Calculated properties

r2SCAN-L run on D0c Pt3Al, Mg-for-Al substitution (MgAl), doped with 25% magnesium finished: near-Fermi-level density of states (DOS, window half-width ≈ 0.4 eV) = 0.656 states/eV per atom
r2SCAN run on Cu1 Sn3 Sr3 in P-1, no. 2, neutral H interstitial defect (H_i), periodic cell with 28 atoms finished: near-Fermi-level density of states (DOS, window half-width ≈ 0.4 eV) = 0.350 states/eV per atom
MS0 run on Ca2 Sb3 Sr3 in P63/mcm, no. 193, Sc-for-Ca substitution (ScCa), sublattice concentration 1/8 finished: near-Fermi-level density of states (DOS, window half-width ≈ 0.4 eV) = 0.384 states/eV per atom
LDA run on Ga1 Ir1 O4 in I41md, no. 109, neutral interstitial O (O_i), periodic cell with 24 atoms finished: near-Fermi-level density of states (DOS, window half-width ≈ 0.4 eV) = 0.441 states/eV per atom